Calculated properties

- ZrSeS (P3m1): r2SCAN ρ_calc 4.40 g/cm^3, crystal binding energy relative to isolated atoms 5.41 eV per atom
- Na2MgGeS4 (I-42m): r2SCAN net magnetization 0.00 μB/atom
- Tl3SbS3 (R3m): HSE06 theoretical Eg (direct) 1.11 eV, theoretical band gap including spin-orbit coupling 0.93 eV [observed: band gap 1.8 eV]
- strontium gold hydride (SrAuH) (P-6m2): r2SCAN, static, by perturbation theory static Kurtz–Perry effective NLO coefficient dKP 8.14 pm/V, maximum static SHG coefficient for parallel polarizations 11.79 pm/V